cubic Y2O3 (Ia-3), N on O's site next to Si on Y's site, charge -1, spin 1/2, on the Y site with 6 O at a mean 2.28 Å, about C1 symmetry, nucleus: Y with 6 O at 2.22 to 2.78 Å, 3.89 Å from the atom with the most spin by PBEsol on HSE06 geometries (remark: hardly checked against measurements for such a metal; this charge is never the stable one; the orbital term is left out, and may be large; the isotropic part lacks core polarization) → A_iso(⁸⁹Y) -66.3 MHz, A_dip(⁸⁹Y) (A∥ = A_iso + 2A_dip) -4.64 MHz
AlH(CH3)2 adsorbed on Al/Ni-terminated NiAl(110) precovered with 3.0 Me-amd per nm², 1.64 nm² cell, Me-amd: N,N'-dimethylacetamidinate by rev-vdW-DF2 → net atoms-in-molecules (AIM) charge of the adsorbate -0.04 e, adsorption-induced work function change 0.17 eV, highest harmonic vibrational frequency of the adsorbate 3030 cm^-1
Al(CH3)3* → Al(CH3)2* + CH3* on the (110) face of RhAl, Al/Rh-terminated, with 7.9 CH3 nm⁻² preadsorbed, 1.01 nm² of surface per periodic cell by optB88-vdW//rev-vdW-DF2 (remark: this method puts whole depositions too far uphill; an adsorbed state may be short-lived) → ΔE of reaction with adsorbates at infinite separation 1.48 eV
gas-phase ligand exchange PtH(MeCp)(CH3)2 + AlH3 → PtH2(MeCp)(CH3) + AlH2(CH3) by transition-state theory with Eckart tunneling on PW6B95-D3(BJ)//ωB97X-D3(BJ) (remark: not checked against measurements) → log10 k_HPL at 100 °C (k in cm³/molecule/s) -17.3, log10 k_HPL at 200 °C (k in cm³/molecule/s) -16.6, log10 k_HPL at 300 °C (k in cm³/molecule/s) -16.1, log10 k_HPL at 400 °C (k in cm³/molecule/s) -15.8
aqueous [Ce(C2H4NO2)(H2O)6]²⁺, dodecahedral, doublet, ligand bound by 1 O on N and 1 carbonyl O, protonated at amide N; ligand, in any protonation state: acetohydroxamate by ωB97M-V/SMD//B3LYP-D4 with no outer waters → intrinsic atomic orbital partial charge on cerium 1.46 e, intrinsic atomic orbital charge on the acetohydroxamate ligand -0.41 e, average net charge per water ligand from IAO population analysis 0.16 e, IAO partial charge of the most positively charged hydrogen atom 0.429 e, Nα − Nβ on Ce 1.01
non-defective Ga-O bond near the Al2SiO5-on-GaN(0001) interface, 0.1 Å into the amorphous Al2SiO5 from interface 1, the Ga face, (0001), of GaN against Al2SiO5, total charge 0, reaction: Ga-O + H2 → Ga-H + H-O by DFT-HSE06 (remark: one path at one site in one model; not checked against measurements) → initial-state energy relative to the isolated neutral site and gas-phase H2 0.95 eV, ETS − E(site⁰) − E(H2, gas) 2.12 eV
reaction Ru(EtCp)(dmpd)* → Ru(EtCp)* + dmpd* on Ru(10-15), dmpd: 2,4-dimethylpentadienyl by harmonic transition-state theory on RPBE//rev-vdW-DF2 → log10 of the forward rate coefficient in s⁻¹ at 200 °C 11.4, log10 of the forward rate coefficient in s⁻¹ at 300 °C 11.7, log10 of the forward rate coefficient in s⁻¹ at 400 °C 11.9
sp²-bonded a-BN, reaction B-N + HCl → B-Cl + H-N of one molecule with one B-N bond, one site selected for a low-lying product, d(B–N) = 1.51 Å, ∠B–N–B = 105° and 135° involving this bond, attacked B with 3 N neighbors, leaving N with 3 B by rev-vdW-DF2 on r2SCAN+rVV10 geometries (remark: the same calculation in r2SCAN+rVV10 missed its lab check on reaction energies; the glass is a bond-switching model; the molecule splits at another bond first) → net reaction energy E_rxn (reference: molecule in vacuum and empty glass matrix, negative values favorable) -2.36 eV
F-terminated Si(111) (one F per top-layer Si atom), Cl atom (in Cl3Zr; bonded to Zr; one of 3 alike) of reacted ZrCl4 (split into Cl3FZr (with F from the slab, on F) and Cl (on Si)), adsorbed at an areal density of 0.87/nm² by HSE06 ΔSCF on r2SCAN+rVV10 geometries (remark: its lab check passed, but had no case like this; an idealized termination; other products may be lower) → binding energy Eb of the chlorine 2p3/2 level with respect to the vacuum level of the surface without adsorbates (calibrated to one measured line) 205.07 eV
ZrN (Fm-3m), cleavage on the (111) plane, cut between atomic planes 1.32 Å apart, with N outermost on one side and Zr on the other by DFT-r2SCAN (remark: r2SCAN probably overstates the clean faces' magnetism) → largest magnetic moment on any atom after rigid separation by 1.9 Å 0.25 μB, largest magnetic moment on any atom after rigid separation by 2.6 Å 0.38 μB, largest magnetic moment on any atom after rigid separation by 3.6 Å 0.35 μB, largest site magnetic moment with the two halves moved rigidly far apart 0.36 μB
amorphous indium gallium oxide with an atomic In:Ga ratio of 3:1, O atom (bonded to 1 In and 2 Ga; 2.48 Å from the defect) at an O vacancy holding one H (charge -1; as H on metal; the missing O was bonded to 3 In and 1 Ga; nearest metals In at 1.9 Å, In at 2.0 Å, Ga at 2.1 Å, In at 2.7 Å and Ga at 3.7 Å) by DFT-r2SCAN (remark: such values missed their lab check; a learned potential made the glass; it may ionize in a larger cell; metals trap two of the electrons, and in HSE06 such forms are almost never as stable as charge +1) → ¹⁷O quadrupole coupling C_Q (eQV_zz/h) 5.21 MHz, electric field gradient asymmetry parameter 0.37
interstitial N at the Σ5 (310)[001] symmetric tilt grain boundary in θ-CuAl2, 1.1 solute atoms/nm² by r2SCAN + Landauer transport (remark: this method missed its lab check on pure metals' clean boundaries; may include another fault beside the boundary; may not be converged) → additional specific resistance due to the solute 0.198 fΩ m², specific resistance 0.700 fΩ m², electron reflection coefficient R (mean) 39.3 %, area-normalised Landauer conductance, G/A 0.5617 ×10¹⁵ S/m²
rutile stannic oxide (P42/mnm), substitutional gallium on the tin site paired with substitutional niobium on the tin site, charge +1, spin 1/2, about Cs symmetry, nucleus: O with 1 Ga at 1.96 Å and 2 Sn at 2.09 to 2.10 Å, 2.78 Å from the atom with the most spin, mean of 2 alike by DFT-HSE06 → ¹⁷O Fermi contact term -3.47 MHz, ¹⁷O dipolar hyperfine coupling T (A∥ = a_iso + 2T) -4.87 MHz, e²qQ/h for ¹⁷O 6.76 MHz, asymmetry parameter η 0.23, Voronoi spin population of the atom 0.025 electrons, s-projected spin magnetization within the atom's PAW sphere 0.001 electrons
reaction Sc(Me-amd)Cp2* + H* → ScCp2* + HMe-amd* on Al/Sc-terminated Al3Sc(111) precovered with 6.9 H per nm², 2.03 nm² cell, HMe-amd: N,N'-dimethylacetamidine, Me-amd: N,N'-dimethylacetamidinate by harmonic transition-state theory on rev-vdW-DF2 (remark: this method missed its lab check on clean surfaces' barriers; the layer rearranges into a higher form than its reference, and a lower one may exist; the search may have missed a lower arrangement of the layer; only an estimate, as no saddle converged; may be too fast, as any rise to the separated fragments isn't counted) → log10 of the forward rate coefficient in s⁻¹ per surface site at 200 °C, for unit coverages of the reactants -14.2, log10 of the forward rate coefficient in s⁻¹ per surface site at 300 °C, for unit coverages of the reactants -9.6, log10 of the forward rate coefficient in s⁻¹ per surface site at 400 °C, for unit coverages of the reactants -6.5
reactant complex of the gas-phase ligand exchange Ru(CH3)Cp(CO)2 + Al(CH3)3 → Ru(CH3)2(CO)2 + Al(CH3)2Cp, singlet spin state by PBE0-D3(BJ)//ωB97X-D3(BJ) (remark: not checked against measurements) → enthalpy relative to the separated reactants at 298 K -31.2 kJ mol⁻¹
isolated MgO(100) slab of 7 cation planes built from the B1 (Fm-3m) phase, 3×3 lateral cell (79 Å²), no adsorbates, 1 substitutional Zn at Mg sites, dopants in the film centre by r2SCAN+rVV10 (remark: not checked against measurements) → mean Δ bond vector, doped vs undoped, cation layer 1 from the surface, symmetrized over both faces 0.00 Å, mean Δ bond vector, doped vs undoped, cation layer 2 from the surface, symmetrized over both faces 0.00 Å, mean Δ bond vector, doped vs undoped, cation layer 3 from the surface, symmetrized over both faces 0.01 Å, mean Δ bond vector, doped vs undoped, cation layer 4 from the surface, symmetrized over both faces 0.01 Å
amorphous indium gallium oxide with an atomic In:Ga ratio of 1:2, O atom (bonded to 2 Ga; 3.24 Å from the defect) at interstitial H (charge -1; as a hydroxyl; nearest metals Ga at 2.4 Å, In at 2.6 Å, Ga at 2.7 Å, Ga at 2.8 Å and Ga at 3.1 Å) by LAK on r2SCAN geometries (remark: such values missed their lab check; a learned potential made the glass; metals trap two of the electrons, and in HSE06 such forms are almost never as stable as charge +1; includes a lasting rearrangement of the glass) → ¹⁷O quadrupole coupling C_Q (eQV_zz/h) -5.64 MHz
(0001) surface of β-Si3N4 covered with NH2 (6.0 nm⁻²) and NH (6.0 nm⁻²), reaction N-TaCl4* + N2H4 → N-TaCl3(NHNH2)* + HCl (co-reactant's ligand exchange; following N-H* + TaCl5 → N-TaCl4* + HCl; the grafted Ta is bonded to one N of the surface; one surface proton has also moved), calculated in a cell of 1.50 square nanometers by r2SCAN+rVV10 (remark: other bonds change too) → post-reaction HOMO level of the slab relative to E_vac (any gaseous by-product removed) -5.35 eV, post-reaction slab LUMO (vs. vacuum, any volatile product removed) -3.29 eV, net change over the step in the simulation cell's out-of-plane dipole (positive outwards, initial surface to final surface, any gas-phase product removed) 0.49 e Å
amorphous indium gallium oxide with an atomic In:Ga ratio of 1:1, O atom (bonded to 4 In; 2.94 Å from the defect) at an O vacancy holding one H (charge -1; as H on metal; the missing O was bonded to 2 In and 1 Ga; nearest metals Ga at 1.9 Å, In at 2.3 Å, In at 2.5 Å, In at 3.6 Å and Ga at 3.7 Å) by DFT-r2SCAN (remark: not checked against measurements; a learned potential made the glass; it may ionize in a larger cell; metals trap two of the electrons, and in HSE06 such forms are almost never as stable as charge +1; without the cell's charged background, about 0.2 eV higher per unit of positive charge; with the core hole its sign may differ) → initial-state ΔBE(O 1s) vs. the O mean in the defect-free film 0.35 eV, initial-state ΔBE(O 1s) vs. the same atom without the defect -0.08 eV
cubic boron arsenide, tungsten interstitial defect, charge-neutral by DFT-HSE06 (remark: from a small supercell, whose images affect the defect strongly) → radial distance R of the 4 nearest B atoms from W 2.14 Å, k_stretch(W–B) for the 4 nearest B atoms 7.7 eV/Å², radial distance R of the 6 nearest As atoms from W 2.55 Å, k_stretch(W–As) for the 6 nearest As atoms 9.8 eV/Å²
Si-site vacancy close to the SiO2/Si0.25Ge0.75(001) interface with relaxed Si0.25Ge0.75, d = 2.4 Å from interface 1 into Si0.25Ge0.75, Ge_2Si_2 coordination, Fermi level at the Si0.25Ge0.75 valence-band maximum, Si reference by DFT-HSE06 (remark: one site in one model; not checked against measurements) → formation energy, charge state 0 3.06 eV
AlN(0001) with its top Al layer fully capped by OH and H2O in a 3:1 ratio, C atom (in C2H8N, which has no bond to the surface; bonded to 3 H and N; one of 2 alike) of reacted HNMe2 (turned into C2H8N (with H from the slab, with no bond to the surface)), adsorbed at an areal density of 1.00/nm² by r2SCAN ΔSCF on r2SCAN+rVV10 geometries (remark: its lab check passed, but had no case like this; the slab has an unscreened polarization field; the surface is metastable, as it has a lower form; the slab's own field lowers the top's lines by roughly 0.55 eV against the substrate's; other products may be lower) → binding energy Eb of the carbon 1s level with respect to the vacuum level of the surface without adsorbates (calibrated to one measured line) 291.72 eV
amorphous gallium zinc oxide with an atomic Ga:Zn ratio of 1:5, O atom (bonded to 1 Ga and 2 Zn; 3.26 Å from the defect) at an O vacancy (charge +2; the missing O was bonded to 1 Ga and 3 Zn; nearest metals Ga at 2.0 Å, Zn at 2.1 Å, Zn at 2.6 Å, Zn at 2.7 Å and Ga at 3.2 Å) by HSE06 on r2SCAN geometries (remark: such values missed their lab check; a learned potential made the glass) → ¹⁷O quadrupole coupling C_Q (eQV_zz/h) 6.19 MHz
Sb occupying Si sites at the coincidence-lattice interface of tetragonal MoSi2(110) against Ta-terminated TaN(0001) (WC structure), substitutional at the most loosely packed Si site, 0.71 nm² per solute, 4:9 supercell matching, rotation 0.1°, in-plane strain in TaN of 2.8% and 2.5% by DFT-r2SCAN (remark: not checked against measurements; an idealized interface, with no sites tried inside the TaN) → ΔE_seg from a substitutional site in bulk MoSi2 (negative = attractive) -0.22 eV
the gas-phase ligand exchange Mo(CH2CHCH2)Cp(CO)2 + Al(C2H5)3 → Mo(C2H5)Cp(CO)2 + Al(CH2CHCH2)(C2H5)2 by transition-state theory with Eckart tunneling on ωB97M-V//ωB97X-D3(BJ) (remark: not checked against measurements) → log10 of the per-collision reaction probability at 100 °C in the high-pressure limit -21.4, log10 of the per-collision reaction probability at 200 °C in the high-pressure limit -18.3, log10 of the per-collision reaction probability at 300 °C in the high-pressure limit -16.2, log10 of the per-collision reaction probability at 400 °C in the high-pressure limit -14.7
HfO2 + 12.5 at.% La (cation basis), orthorhombic Pbca, antipolar, with 3.12% of O sites empty to balance the dopant charge, coherent with the (001) plane of the polar phase at -2% biaxial strain, in its own most stable orientation, one SQS supercell (Hf28La4O62) by r2SCAN+rVV10 → mean La charge state from Bader partitioning, positive for electron loss 2.15 e, mean Hf charge state from Bader partitioning, positive for electron loss 2.71 e, mean O charge state from Bader partitioning, positive for electron loss -1.36 e
amorphous In-Ga-Zn oxide (In:Ga:Zn = 2:1:2), O atom (bonded to 3 In and 1 Ga; 3.98 Å from the defect) at interstitial H (charge +1; as a hydroxyl; nearest metals In at 2.5 Å, In at 2.5 Å, In at 2.7 Å, Zn at 3.0 Å and In at 3.3 Å) by DFT-r2SCAN (remark: such values missed their lab check; a learned potential made the glass) → ¹⁷O quadrupole coupling C_Q (eQV_zz/h) 4.42 MHz, electric field gradient asymmetry parameter 0.29
cubic dysprosia, substitutional sodium on the dysprosium site, substitutional site 8a, coordination number 6 with O ligands, mean bond length at the site 2.28 Å by DD-RSH-CAM (remark: the host's gap may be too wide; 4f levels left out) → (2+/3+) charge transition level above the VBM 0.93 eV, (2+/3+) charge transition level below the CBM 5.79 eV, (1-/2+) charge transition level above the VBM 1.92 eV, (1-/2+) charge transition level below the CBM 4.81 eV, (2-/1-) charge transition level above the VBM 2.29 eV, (2-/1-) charge transition level below the CBM 4.43 eV
H interstitial in amorphous In-Si-O (In:Si = 5:1), averaged over sites by DD-PBE0 (remark: a learned potential made the glass; not checked against measurements; leaves out levels buried in the valence band, so may be too shallow; some of its traps are shallow in r2SCAN, and may ionise in a larger cell) → filled defect level Ed − E_CBM (Kohn-Sham), charge -1, as a hydroxyl beside two trapped electrons -1.48 eV
gaseous Si2H5Cl, name: chlorodisilane by binary-encounter-Bethe (BEB) theory on G0W0 levels//ωB97X-D3(BJ) (remark: not checked against measurements) → total electron ionization cross section at 12 eV 0.237 Å², total electron ionization cross section at 15 eV 1.86 Å², total electron ionization cross section at 20 eV 5.08 Å², total electron ionization cross section at 30 eV 9.29 Å², total electron ionization cross section at 50 eV 12.0 Å², total electron ionization cross section at 70 eV 12.1 Å²
ordered GeSe0.75S0.25 (P-1), substitutional gadolinium on the germanium site, ordered alloy, host site 2i (neighbors: 1 × S, 2 × Se, ⟨d⟩ = 2.53 Å) by DFT-HSE06 → shortest Gd–S separation, defect charge +1 2.79 Å, displacement of Gd from the lattice site in charge state +1 0.51 Å
Bi-doped InSb (F-43m, 4.5×10²⁰ cm⁻³, 3.12% of Sb sites substituted), non-SOC calculation, ordered array of charge-neutral dopants, undoped r2SCAN+rVV10 cell parameters by TASK on r2SCAN geometries (remark: the same calculation in HSE06 missed its lab check) → calculated dopant-induced band-gap change ΔEg between host-derived band edges -0.047 eV